{"compound": "LuFrSe2", "space_group": "R-3m", "system": "-0.8% isotropic strain within the (10-10) plane", "method": "GGA-PBEsol", "remark": "without LO-TO splitting", "highest zone-center phonon frequency [cm-1]": 168}